Simulation summary

Q: What does HSE06 give for BaSrCdCl₆ (space group Imm2)?
A: The calculated E_g^dir is 4.337 eV and the orientationally averaged effective hole mass (harmonic average) is 1.464 m_e.

Task: estimate the optB88-vdW result for Ni₂CuIn₃ (space group Cmmm).
Answer: formation energy per atom -0.13 eV atom⁻¹

Task: estimate the M06-SX result for Pb4S2SeTe (space group I-42m).
Answer: calculated band gap 0.60 eV

Q: What does PBEsol give for tin diselenide (space group Fdd2)?
A: The formation energy per atom is -0.26 eV atom⁻¹.
When SnSe2 (P-3m1) is measured, the formation enthalpy is -124.7 kJ/mol (298 K).

Task: estimate the PBEsol result for AlAgCu₂ (space group P2/m) (lattice parameters set to NiAgCu₂ values).
Answer: DOS near E_F (about ±0.2 eV) 0.288 states/eV per atom, average v_F 8.950 10⁵ m/s, direction-averaged Drude plasma frequency 7.971 eV and ρ_0λ averaged over transport directions 8.297 10⁻¹⁶ Ω m²

Task: estimate the PBEsol result for CaPdF₆ (space group Fm3̄m) ((111)-plane biaxial strain: +3%) (remark: without LO-TO splitting).
Answer: maximum zone-center phonon frequency (no LO-TO splitting) 612 cm⁻¹

Q: What does revTPSS give for SbGa₃P₄ (space group P3m1)?
A: The DOS near E_F (about ±0.2 eV) is 0.308 states/eV per atom.

Task: estimate the HSE06 result for KNa3Te2 (space group P-4m2).
Answer: calculated band gap 2.79 eV

Q: What does PBEsol give for Pd₂PtAu (space group P4/mmm)?
A: The volume per atom is 15.2 Å³/atom.

Task: estimate the PBEsol result for Bi₁₂SnO₂₀ (space group I23) (-2.4% [111] uniaxial strain).
Answer: volume per atom 15.9 Å³/atom

Q: What does PBEsol give for Sc₂Ru₃Al (space group Cmmm)?
A: The v_L (polycrystal) is 5.828 km/s, the polycrystalline shear wave velocity is 2.970 km/s and the Θ_D (elastic) is 402.0 K.

Task: estimate the MACE-MPA-0+D3(BJ) (machine-learned potential) result for AuGaSe₂ (space group P4₂/m).
Answer: formation energy per atom -0.31 eV atom⁻¹

Task: estimate the LDA result for ordered BaZn₂AlSi₀.₅Ge₀.₅ (space group Amm2).
Answer: DOS near E_F (about ±0.2 eV) 0.364 states/eV per atom

Task: estimate the optB88-vdW result for Ca₃AsBr₃ (space group Pm3̄m).
Answer: volume per atom 29.3 Å³/atom

Q: What does TASK give for Cs2RuZnC6N6 (space group Fm-3m)?
A: The orientationally averaged effective hole mass (harmonic average) is 2.108 m_e.

Task: estimate the WC result for HfCu₄Zn (space group F4̄3m).
Answer: DOS near E_F (about ±0.2 eV) 0.198 states/eV per atom